Simulation summary

[r2SCAN on HSE06 geometries] Si2N2O in Cmc21, Cu on Si's site, charge 0, spin 3/2, about C1 symmetry, nucleus: Si with 1 O at 1.61 Å and 3 N at 1.71 to 1.77 Å, 3.16 Å from the atom with the most spin (remark: the isotropic part lacks core polarization): ²⁹Si isotropic hyperfine coupling constant = 6.09 MHz, anisotropic HF interaction constant b for ²⁹Si (defined by A∥ = a + 2b) = -0.46 MHz
[transition-state theory on r2SCAN+rVV10] amorphous TiO2 with 4.1 OH per nm², reaction O-H* + RuCpEt(CO)2 → O-RuEt(CO)2* + CpH (RuCpEt(CO)2 = dicarbonyl(cyclopentadienyl)(ethyl)ruthenium), 1.46 nm² cell, gas at 10 Pa (remark: this method missed its lab check on sticking probabilities; a higher saddle may lie on the way; one patch of a glass that a learned potential made; with estimated vibrations): log₁₀ of the Arrhenius prefactor for the surface reaction starting from the adsorbed state, in s⁻¹, at 250 °C = 12.6, log10 k_fwd (k_fwd in s⁻¹, adsorbed reactant) at 250 °C = 1.6
[DFT (r2SCAN)] amorphous indium gallium zinc oxide with an atomic ratio of In:Ga:Zn = 1:3:6, Zn atom (bonded to 4 O; 2.38 Å from the defect) at interstitial H (charge -1; as a hydroxyl; nearest metals Zn at 2.4 Å, Ga at 2.4 Å, Zn at 2.6 Å, Ga at 2.9 Å and Zn at 3.2 Å) (remark: such values missed their lab check; a learned potential made the glass; it may ionize in a larger cell; metals trap two of the electrons, and in HSE06 such forms are almost never as stable as charge +1): ⁶⁷Zn quadrupolar coupling constant C_Q = -10.9 MHz, asymmetry parameter of the nuclear quadrupole interaction = 0.58
[DFT (r2SCAN)] cubic SrTiO3 in Pm-3m, interstitial W (remark: the spin is unsure; a lower state may be missing): no. of unpaired electrons for defect charge +6 = 0.0, no. of unpaired electrons for defect charge +5 = 1, no. of unpaired electrons for defect charge +4 = 0.0, no. of unpaired electrons for defect charge 0 = 2, on-site magnetic moment of W in the +5 charge state, integrated over the PAW sphere = 0.68 μ_B, on-site magnetic moment of W in the 0 charge state, integrated over the PAW sphere = 1.35 μ_B
[binary-encounter-Bethe (BEB) theory on Hartree-Fock orbitals with an ωB97M-V threshold] gaseous BiS, name: bismuth monosulfide (remark: not checked against measurements): Maxwellian electron-impact ionization rate coefficient at Te = 2 eV = 8.1e-16 m³/s, Maxwellian electron-impact ionization rate coefficient at Te = 3 eV = 4.8e-15 m³/s, Maxwellian electron-impact ionization rate coefficient at Te = 5 eV = 2.3e-14 m³/s, Maxwellian electron-impact ionization rate coefficient at Te = 10 eV = 8.8e-14 m³/s
[PBE0-D3(BJ)] gaseous Ba(nacnac)2, nacnac: N,N'-dimethyl-2,4-pentanediiminato: total dipole moment = 2.90 D, HOMO level = -4.73 eV, calculated ΔE_HOMO-LUMO = 4.09 eV, zero-point vibrational correction = 1005.4 kJ/mol, entropy at 298 K and standard pressure = 703 J/(mol K), harmonic frequency of the mode with the highest IR intensity = 1544 cm-1
[RPBE//rev-vdW-DF2] cleavage of fluorine from surface-bound Al(CH3)F2, with Al(CH3)F and F both staying adsorbed, on RuAl(100) terminated by aluminum: forward activation barrier from the adsorbed reactant = 0.97 eV, ETS − E(gas-phase reactant) = -0.78 eV
[r2SCAN+rVV10] short-circuited Mo(110)/Hf0.5Zr0.5O2(001)/Mo(110) capacitor with a polar Pca2_1 film, 8 cation planes thick, ordered alloy, bcc Mo strained to fit the film, abrupt single-domain model, polarization counted from cubic fluorite, with 1/6 O removed for each outermost cation at its top interface, polarized away from the top interface (remark: not checked against measurements): out-of-plane E-field in the film (negative if depolarizing) = -1.5 MV/cm
[transition-state theory on r2SCAN-D4//PBE0-D3(BJ)] the gas-phase reaction SiMe3(OEt) → SiMe3(OH) + C2H4 (remark: not checked against measurements): common logarithm of the unimolecular rate coefficient in the high-pressure limit (s⁻¹), 200 °C = -14.2, common logarithm of the unimolecular rate coefficient in the high-pressure limit (s⁻¹), 300 °C = -9.3, common logarithm of the unimolecular rate coefficient in the high-pressure limit (s⁻¹), 400 °C = -5.8
[r2SCAN+rVV10//rev-vdW-DF2] MoCl adsorbate on a Mo/Si-terminated (110) slab of tetragonal MoSi2 (remark: the same calculation in rev-vdW-DF2 missed its lab check): E_f [reference phases: Mo(s), HCl(g), H2(g)] = -0.25 eV
[r2SCAN+rVV10] 2×1 reconstruction of the clean Si(001) surface, reaction SiH3CH3(g) → SiH2CH3* + H* (dissociative adsorption; SiH2CH3 goes to the Sn atom and H to the Si atom) at the two atoms of one dimer (bare Si and bare Sn), cell cross-section 2.36 nm² parallel to the surface (remark: the saddle covers only part of the step): zero-point vibrational energy (ZPVE) correction to the barrier height, measured from the adsorbed state = -0.04 eV, zero-point energy correction to the transition-state energy relative to the separated reactants = -0.01 eV
[ωB97M-V//ωB97X-D3(BJ)] gas-phase dissociation HfF4(thf)⁻ → HfF3(thf)⁻ + F, thf: tetrahydrofuran (remark: not checked against measurements; the ion is at best metastable; a dipole-bound anion wouldn't show in this basis): energy change on dissociation at 0 K = 6.09 eV
[r2SCAN ΔSCF on r2SCAN+rVV10 geometries] bare Pt(111) surface, O atom (in ClMoO2; bonded to Mo, and to Pt of the surface) of the adsorbed product of the step MoO2Cl2 → MoO2Cl* + Cl*, coverage 0.94 × 10¹⁴ cm⁻² (remark: not checked against measurements; the program warned about the relaxation's electronic state; the product may have lower forms): ΔEB(O 1s) relative to Mo-bonded O in MoO2Cl2 gas with the surface's pre-adsorption work function added = -2.83 eV, initial-state O 1s chemical shift referenced to Mo-bonded O in the free MoO2Cl2 molecule, after adding the surface's pre-adsorption work function = 0.17 eV, electronic relaxation part of the work-function-corrected oxygen 1s XPS shift vs. O attached to Mo in MoO2Cl2 vapour (Φ of the adsorbate-free surface added) = -3.00 eV
[DFT (r2SCAN)] wurtzite AlN containing 16.7 at.% lanthanum relative to total cations, (0001) film, equibiaxial strain -1%, one SQS realization, cell contents Al40La8N48 (remark: not checked against measurements): piezoelectrically stiffened longitudinal sound velocity along the c axis = 8.84 km/s
[DFT (r2SCAN)] alpha-quartz silicon(IV) oxide in P3221, H-C pair (H_i–C_Si), charge -1, C1 symmetry, local vibrational mode: the 2nd highest of 6, a bend or wag of H across its bond to C: harmonic isotope shift ν(¹³C) − ν(¹²C) for substitution of the defect C atom = -2.9 cm-1, harmonic isotopic shift on replacing ¹⁶O with ¹⁸O at a site 1.41 Å from the defect's C = -2.0 cm-1
[ωB97M-V//ωB97X-D3(BJ)] gas-phase dissociation SnH2(NMe2)2 → SnH2(NMe2) + NMe2 (remark: not checked against measurements): ΔE_diss(0 K) = 2.46 eV
[transition-state theory with Eckart tunneling on PW6B95-D3(BJ)//ωB97X-D3(BJ)] gas-phase ligand-exchange reaction SiCl4 + SiH2I2 → SiCl3I + SiH2ClI (remark: not checked against measurements): log₁₀ of the rate coefficient in cm³ molecule⁻¹ s⁻¹ at 100 °C in the high-pressure limit = -38.7, log₁₀ of the rate coefficient in cm³ molecule⁻¹ s⁻¹ at 200 °C in the high-pressure limit = -33.7, log₁₀ of the rate coefficient in cm³ molecule⁻¹ s⁻¹ at 300 °C in the high-pressure limit = -30.3, log₁₀ of the rate coefficient in cm³ molecule⁻¹ s⁻¹ at 400 °C in the high-pressure limit = -28.0
[harmonic transition-state theory on r2SCAN+rVV10//rev-vdW-DF2] carbon-depositing step CH3C* → CH3* + C* on aluminum-terminated Al3Ta(110) (remark: the same calculation in rev-vdW-DF2 missed its lab check on barriers): log10 of the forward rate constant in s⁻¹ at 200 °C = -7.9, log10 of the forward rate constant in s⁻¹ at 300 °C = -4.2, log10 of the forward rate constant in s⁻¹ at 400 °C = -1.6
[DFT (r2SCAN)] amorphous ternary oxide containing indium and gallium in a mole ratio of 3 to 1, O atom (bonded to 4 In; 3.79 Å from the defect) at an O vacancy holding one H (charge +1; as H on metal; the missing O was bonded to 4 In; nearest metals In at 2.0 Å, In at 2.4 Å, In at 2.5 Å, In at 2.6 Å and In at 3.2 Å) (remark: not checked against measurements; a learned potential made the glass; without the cell's charged background, about 0.2 eV higher per unit of positive charge; with the core hole its sign may differ): initial-state ΔBE(O 1s) vs. the O mean in the defect-free film = -0.41 eV, initial-state O 1s core-level binding energy shift relative to the same atom in the defect-free structure = 0.06 eV
[r2SCAN+rVV10 on rescaled r2SCAN geometries] TiN in Fm-3m, interstitial S, S takes a site of N and pushes that atom out, under 1 bar of S2, if no compound forms (remark: not checked against measurements; the small cell strains the interstitial, raising its energy): common logarithm of the equilibrium S-to-host atom ratio in solid solution at 100 °C = -95.1, common logarithm of the equilibrium S-to-host atom ratio in solid solution at 400 °C = -54.7, common logarithm of the equilibrium S-to-host atom ratio in solid solution at 800 °C = -35.9
[DFT (r2SCAN)] an extra N atom in amorphous MoN, in one cell, at the highest saddle of the easiest endless path, with nearby atoms Mo 1.86, Mo 2.03, Mo 2.26 Å away, without zero-point energy (remark: not checked against measurements; the glass itself settled at a saddle, which makes this unsure; a most stable site has a host atom moved to another place, and a lower one may have been missed; one hop may have a higher saddle; the chain of hops may not join up in DFT; exchange with the host's own atoms wasn't searched, and may be easier; for H in metallic glasses such barriers are mostly above the measured ones; a learned potential made the glass): diffusion activation energy ED = 2.50 eV
[LAK on r2SCAN geometries] Ga2O3 in the amorphous phase, O atom (bonded to 4 Ga; 2.63 Å from the defect) at interstitial H (charge -1; as H on metal; nearest metals Ga at 1.6 Å, Ga at 2.4 Å, Ga at 2.6 Å, Ga at 2.9 Å and Ga at 2.9 Å) (remark: such values missed their lab check; a learned potential made the glass; the structure isn't a minimum in HSE06; usually not the lowest form at this charge; the sign means little, as η is near 1): nuclear quadrupole coupling constant C_Q of ¹⁷O = -2.81 MHz
[optB88-vdW//rev-vdW-DF2] surface reaction NH3(ads) + O(ads) → NH2(ads) + OH(ads) on Al/Sc-terminated Al3Sc(111) (remark: the same calculation in rev-vdW-DF2 missed its lab check): energy barrier measured from the isolated adsorbed reactants = 1.26 eV
[ωB97M-V/SMD//B3LYP-D4] the aqueous oxidation of the Si-Si bond of SiH2(OH)-SiH(SiH3)2 (a cluster model of silicon) by HO2⁻, 3 further explicit waters, etchant at 1 mol/L, multistep oxidation (remark: this method missed its lab check): activation free energy at 25 °C (largest rise from the reactants or any earlier minimum) = 28.8 kJ/mol, log10(k_Eyring/s⁻¹) per bond at 25 °C with 1 mol/L etchant = 7.7, per-bond log_10(k_TST/L mol⁻¹ s⁻¹) at 25 °C in the dilute limit = 9.7
[DFT (r2SCAN)] iridium(IV) oxide in P42/mnm, H trapped at a vacancy of O, 3 Ir and 1 O around the H atom, energy to form the vacancy counted, H2 gas as the H source, removed O placed in a pure O reservoir (remark: not checked against measurements): solution energy E_sol excluding zero-point energy = 2.80 eV, dissolution energy including zero-point vibrational energy = 2.84 eV
[hybrid DFT (HSE06)] zinc-blende cadmium monosulfide, As interstitial, chemical potentials referenced to the elemental phases (remark: a lower state may be missing; not checked against measurements): formation energy with the Fermi level at midgap = 2.65 eV, favoured charge state with the Fermi energy at the middle of the band gap = 1 e, defect formation energy at the valence band maximum (q = +1) = 1.59 eV, defect formation energy at the valence band maximum (q = 0) = 3.15 eV
[PBEsol + Landauer transport] Σ5 (001) twist grain boundary in rock-salt TiC (remark: the same calculation in r2SCAN missed its lab check on pure metals' clean boundaries): specific resistance = 29.6 fΩ m², ⟨R⟩, average electron reflection probability = 90.0 %, area-normalized Landauer conductance = 0.03041 ×10¹⁵ S/m²
[DFT-LDA] ZrO2 (polar orthorhombic Pca2₁) doped with Ca on 3.12% of the cation sublattice and charge-balanced by vacancies on 1.56% of O sites, film orientation (001), biaxial strain -2%, alloy model: one Zr31CaO63 SQS, domain state: single, tensor axes: 1 = long axis, 3 = P direction from the fluorite reference (remark: not checked against measurements): elastic stiffness constant C44 = 83 GPa, elastic stiffness constant C55 = 91 GPa, elastic stiffness constant C66 = 131 GPa
[harmonic transition-state theory on rev-vdW-DF2] reaction Ta(N(CH3)2)* + H* → Ta* + HN(CH3)2* on Si-terminated TaSi2(10-12) (remark: this method missed its lab check on barriers; the saddle is only one stage's, and another may be higher; DFT didn't follow the whole path): log10(kf/s⁻¹) at 200 °C, per site at unit coverages = -8.3, log10(kf/s⁻¹) at 300 °C, per site at unit coverages = -4.6, log10(kf/s⁻¹) at 400 °C, per site at unit coverages = -1.9, log10 of the reverse rate constant in s⁻¹ at 300 °C, per site at unit coverages = 7.2
[ωB97M-V//ωB97X-D3(BJ)] unimolecular decomposition of the free H3PO4 cation to H + HOPO2OH⁺, parent molecule: phosphoric acid (remark: not checked against measurements): energy change on dissociation at 0 K = 4.95 eV
[rev-vdW-DF2//r2SCAN+rVV10] pristine W(110), reaction HfCp(NMe2)3 → C11H22HfN3* + H* (by C-H scission; HfCp(NMe2)3 = (cyclopentadienyl)tris(dimethylamido)hafnium) at a full inhibitor layer of 1,2,4-triazole (bound by triazole → C2H3N3*; 2.7 per nm²), less one molecule per cell,, cell footprint 1.48 nm² (remark: not checked against measurements): transition-state energy relative to the separated reactants = -1.59 eV, ΔE‡ (from the adsorbed state) = 0.53 eV, inhibitor-induced shift in transition-state energy (inhibited minus uninhibited surface, each at its best site) = 1.07 eV, reaction energy from the separated reactants to the adsorbed products = -2.86 eV
[LAK] Sc3Cu4Si4 (scandium copper silicide) in Immm, r2SCAN-optimized geometry with lattice parameters a < b < c: ρλ along the a axis at constant λ = 21.5 ×10⁻¹⁶ Ω m², resistivity–mean free path product for transport along b, constant-λ approximation = 25.2 ×10⁻¹⁶ Ω m², product of bulk resistivity and electron mean free path for current along c, with constant mean free path = 49.9 ×10⁻¹⁶ Ω m², ρ0λ from the directionally averaged conductivity in the constant-mean-free-path approximation = 28.3 ×10⁻¹⁶ Ω m²